DFT results

RhCrTa<sub>2</sub> in P4/mmm
functional: DFT-r2SCAN
interband contribution to ε<sub>2</sub> at 3 eV: 19
interband contribution to ε<sub>2</sub> at 5 eV: 13

Zn<sub>2</sub>CuPd<sub>4</sub>La in R-3m
functional: DFT-r2SCAN
interband contribution to ε<sub>2</sub> at 3 eV: 11
interband contribution to ε<sub>2</sub> at 5 eV: 5.1

Co<sub>3</sub>Ni<sub>3</sub>S<sub>8</sub> in R-3m
functional: DFT-r2SCAN
interband contribution to ε<sub>2</sub> at 0.5 eV: 44
interband contribution to ε<sub>2</sub> at 0.75 eV: 20
interband contribution to ε<sub>2</sub> at 1 eV: 17
interband contribution to ε<sub>2</sub> at 1.25 eV: 19
interband contribution to ε<sub>2</sub> at 1.5 eV: 17
interband contribution to ε<sub>2</sub> at 2 eV: 20

Ba3PdGa3 in Cmcm
functional: DFT-r2SCAN
interband contribution to ε<sub>2</sub> at 0.5 eV: 44
interband contribution to ε<sub>2</sub> at 0.75 eV: 29
interband contribution to ε<sub>2</sub> at 1 eV: 24
interband contribution to ε<sub>2</sub> at 1.25 eV: 19
interband contribution to ε<sub>2</sub> at 1.5 eV: 19
interband contribution to ε<sub>2</sub> at 2 eV: 15

Hf2Ni2Sn in Cmmm
functional: DFT-r2SCAN
interband contribution to ε<sub>2</sub> at 3 eV: 17
interband contribution to ε<sub>2</sub> at 5 eV: 11

Ti4NbCo5 in P4/mmm
functional: DFT-r2SCAN
interband contribution to ε<sub>2</sub> at 0.5 eV: 44
interband contribution to ε<sub>2</sub> at 0.75 eV: 29
interband contribution to ε<sub>2</sub> at 1 eV: 17
interband contribution to ε<sub>2</sub> at 1.25 eV: 14
interband contribution to ε<sub>2</sub> at 1.5 eV: 17
interband contribution to ε<sub>2</sub> at 2 eV: 20

SnRh<sub>2</sub>Ca in Fm-3m
functional: DFT-r2SCAN
interband contribution to ε<sub>2</sub> at 3 eV: 14
interband contribution to ε<sub>2</sub> at 5 eV: 5.8

PtRu<sub>3</sub>La<sub>2</sub>Ge<sub>4</sub> in P-4m2
functional: DFT-r2SCAN
interband contribution to ε<sub>2</sub> at 3 eV: 12
interband contribution to ε<sub>2</sub> at 5 eV: 10